Within RPBE on rescaled r2SCAN geometries, a free-standing [110] nanowire (d = 0.62 nm) of Al2Cu (space group No. 140) (18 atoms per unit cell, composition Al12Cu6) (remark: not checked against measurements; run without spin, though it may be magnetic) is found to have an excess energy with respect to bulk at 0 K of 0.764 eV atom⁻¹ and an excess energy per unit nominal surface area at 0 K of 1.28 J m⁻².
A suspended (111)-oriented film, 0.91 nm in thickness, of Mo (space group No. 229) (10-layer slab) was studied in DFT (r2SCAN) (remark: not checked against measurements), where its excess energy with respect to bulk at 0 K equals 0.700 eV atom⁻¹ and its excess energy per unit nominal surface area at 0 K equals 3.26 J m⁻².
Within DFT (r2SCAN), a free-standing [110] nanowire (d = 1.84 nm) of AlIr (space group No. 221) (84 atoms per unit cell, composition Al42Ir42) (remark: not checked against measurements) is found to have an excess energy with respect to bulk at 0 K of 0.491 eV atom⁻¹ and an excess energy per unit nominal surface area at 0 K of 2.70 J m⁻².
Within RPBE on rescaled r2SCAN geometries, a free-standing [100] nanowire (d = 0.44 nm) of IrSi (space group No. 62) (6 atoms per unit cell, composition Ir3Si3) (remark: not checked against measurements; partly reconstructed from the ideal cut) is found to have an excess energy with respect to bulk at 0 K of 1.546 eV atom⁻¹ and an excess energy per unit nominal surface area at 0 K of 1.89 J m⁻².
A free-standing 0.47 nm diameter [110] nanowire of MoSi2 (space group I4/mmm) (6 atoms per repeat, as Mo2Si4) was studied in RPBE on rescaled r2SCAN geometries (remark: not checked against measurements; partly reconstructed from the ideal cut), where its excess energy with respect to bulk at 0 K equals 1.330 eV atom⁻¹ and its excess energy per unit nominal surface area at 0 K equals 1.86 J m⁻².
A suspended (100)-oriented film, 0.69 nm in thickness, of TaAs (space group No. 109) (4-layer slab) was studied in RPBE on rescaled r2SCAN geometries (remark: not checked against measurements), where its excess energy with respect to bulk at 0 K equals 0.633 eV atom⁻¹ and its excess energy per unit nominal surface area at 0 K equals 1.97 J m⁻².
A free-standing 0.71 nm thick (111) film of Au (space group Fm-3m) (3 atomic layers) was studied in RPBE on rescaled r2SCAN geometries (remark: not checked against measurements), where its excess energy with respect to bulk at 0 K equals 0.168 eV atom⁻¹ and its excess energy per unit nominal surface area at 0 K equals 0.53 J m⁻².
A free-standing [111] nanowire (d = 0.62 nm) of ZrN (space group No. 225) (20 atoms per unit cell, composition Zr10N10) was studied in DFT (r2SCAN) (remark: not checked against measurements; magnetic here, unlike the bulk, perhaps spuriously), where its excess energy with respect to bulk at 0 K equals 1.296 eV atom⁻¹ and its excess energy per unit nominal surface area at 0 K equals 2.68 J m⁻².